Simulation summary

According to r2SCAN on r2SCAN+rVV10 geometries, reacted GeH4 (split into GeH (on Ru) and 3 × H (on Ru)) on bare Ru(0001) (coverage 0.99 per nm²) (remark: other products may be lower) has a WF after adsorption of 4.84 eV.